Formula	Symmetry	System	Method	Result	lab value
Ca2Pd2In	C2/c, no. 15	(100) face	r2SCAN meta-GGA	E_vac − EF 3.12 eV	-
Cu2Al2Se3S	C2, no. 5	-	DD-RSH-CAM with spin-orbit coupling	calculated energy band gap 3.16 eV	-
LaGaSe2	Pm	-	r2SCAN+rVV10	crystallographic density Dx 6.19 g/cm³; ΔE vs. competing phases 28 meV atom⁻¹; cohesive energy per atom 4.78 eV per atom	-
TiFeAs	P-62m, no. 189	-	r2SCAN meta-GGA	ΔHf -0.68 eV per atom	-
Li2GeO3	Cmc2_1, no. 36	temperature: 300	DFT (PBEsol)	maximum directional κ_lat at T = 300 K from the phonon BTE with PBEsol force constants 15.37 W/m-K; directionally averaged isotopically pure lattice thermal conductivity κ_lat at 300 K from the Boltzmann transport equation with the PBEsol functional 12.06 W/m-K; four-phonon scattering fraction for heat-carrying phonons at 300 K (BTE, PBEsol) 6.1 %; thermal-conductivity-weighted median phonon mean free path Λ50 at 300 K (Boltzmann transport, PBEsol) 45.7 nm; phonon thermal conductivity in the a direction at 300 K from the BTE with PBEsol force constants 9.10 W/m-K; κph,b (300 K, PBEsol BTE) 10.88 W/m-K	-
monticellite (CaMgSiO4)	Pnma, no. 62	-	r2SCAN meta-GGA	BTE-calculated LTC along the a axis at 300 K using r2SCAN 5.09 W/m-K; lattice thermal conductivity along the b axis at 300 K (BTE, r2SCAN) 7.74 W/m-K; phonon thermal conductivity along the c axis at 300 K from r2SCAN Boltzmann transport calculations 7.68 W/m-K; phonon mean free path at 50% cumulative lattice thermal conductivity at 300 K (BTE, r2SCAN) 25.8 nm; direction-averaged phonon thermal conductivity of the isotopically pure crystal at 300 K from the Boltzmann transport equation with r2SCAN 6.95 W/m-K; four-phonon (4ph) share of scattering among the phonons responsible for heat transport at 300 K from the Peierls–Boltzmann equation in r2SCAN 5.0 %	thermal conductivity 3.18 W/(m K) (monticellite, 298 K), thermal conductivity 3.19 W/(m K) (monticellite, 298 K)
Th5Sc3	P4/mmm	-	the bands' velocities (r2SCAN, with PBEsol's spin-orbit correction)	Drude plasma frequency from r2SCAN, SOC-corrected where applicable 3.02 eV	-
BaTi6O13	P-1, no. 2	-	r2SCANh, of the electrons alone, at long wavelengths	refractive index anisotropy (Δn) 0.081; refraction index 2.289	-
Sc2PdGe	P2_1/m, no. 11	-	r2SCAN meta-GGA	transport spin polarisation Pt (negative for minority spin) 0.00 %; lowest plasma frequency ωp along any direction 0.79 eV; largest principal value of the plasma frequency tensor 2.71 eV; bulk resistivity times mean free path, ρ0λ 70.0 10⁻¹⁶ Ω m²; ρλ along the best axis 34.5 10⁻¹⁶ Ω m²; ρλ figure of merit along the least favorable axis 189.8 10⁻¹⁶ Ω m²	-
χ-Fe5C2	-	(310) face	r2SCAN meta-GGA	surface formation energy 1.95 J/m2	-
YSc2S4	Cmmm, no. 65	-	r2SCAN meta-GGA	crystallographic density Dx 3.48 g/cm³; ΔE vs. competing phases 80 meV atom⁻¹; cohesive energy per atom 5.64 eV per atom; DOS at EF 0.26 per eV per atom	-
Ti2ON2	P1, no. 1	-	r2SCAN meta-GGA	r2SCAN electronic dielectric constant 10.00	-